Ag2ZrGa in Cmcm by DFT (r2SCAN) -> E_f -0.26 eV atom⁻¹
TiGa₂O₄Se in No. 139 by r²SCAN+U+rVV10 -> E_f -2.03 eV atom⁻¹
MnBa₂F₇ in No. 2 by r²SCAN+U -> E_f -3.67 eV atom⁻¹
Mn5AgAs2 in Amm2 by r²SCAN+rVV10 -> E_f -0.20 eV atom⁻¹
CoFeGe₂ in No. 160 by DFT (r2SCAN) -> E_f -0.03 eV atom⁻¹
AgAuO₂H₂ in No. 58 by r²SCAN+rVV10 -> E_f -0.53 eV atom⁻¹
calcite-type InBO₃ by DFT (r2SCAN) -> E_f -2.29 eV atom⁻¹
Fe₂NiO₄ in No. 24 by hybrid DFT (HSE06) -> E_f -1.70 eV atom⁻¹ [measured: Fe2NiO4 (trevorite, Fd-3m): formation enthalpy = -1070.5 kJ/mol (298 K)]
CuIn3Si2 in P-1 by DFT (r2SCAN) -> E_f 0.03 eV atom⁻¹
Mn₅TcCr₄H₁₀ in No. 123 by DFT (r2SCAN) -> E_f -0.01 eV atom⁻¹
Al₂CuO₄ in No. 132 by r²SCAN+U+rVV10 -> E_f -2.47 eV atom⁻¹ [measured: Al2CuO4 (Fd-3m): formation enthalpy = -1823 kJ/mol (298 K)]
CoMg₂Se₃ in No. 44 by r²SCAN+rVV10 -> E_f -1.02 eV atom⁻¹
Na₂Mg₆C₇O₂₁ in No. 147 by hybrid DFT (HSE06) -> E_f -2.05 eV atom⁻¹
BiIn₅Se in No. 156 by r²SCAN+rVV10 -> E_f -0.15 eV atom⁻¹
TcRuBiO₆ in No. 146 by DFT (r2SCAN) -> E_f -1.23 eV atom⁻¹
Cr2GeO5 in I41/amd by r²SCAN+U -> E_f -2.17 eV atom⁻¹
CuPt₄Sb₃ in No. 194 by r²SCAN+rVV10 -> E_f -0.35 eV atom⁻¹
V₃TiO₈ in No. 1 by r²SCAN+U -> E_f -2.65 eV atom⁻¹
double perovskite MoMgBa₂O₆ by DFT (r2SCAN) -> E_f -2.89 eV atom⁻¹
Ga₆HgGeAs₈ in No. 216 by DFT (r2SCAN) -> E_f -0.29 eV atom⁻¹
AlCo₄Fe₄MnTi₃Si₃ in No. 123 by DFT (r2SCAN) -> E_f -0.53 eV atom⁻¹
BaNi(SeO4)2 in R-3 by r²SCAN+U -> E_f -1.46 eV atom⁻¹
Fe₄LaSi₂ in No. 166 by DFT (r2SCAN) -> E_f -0.38 eV atom⁻¹
BaCr2SnS5 in I4/mmm by DFT (r2SCAN) -> E_f -1.03 eV atom⁻¹